Simulation summary

Compound & Symmetry & Functional & ΔE$_{f}$ [eV/atom] \\
\hline
KCuBr3 & P21/c & r2SCAN+rVV10 & -1.05 \\
Cs$_{2}$MgBe$_{2}$Se$_{4}$ & P4$_{2}$/mcm & r2SCAN+rVV10 & -1.16 \\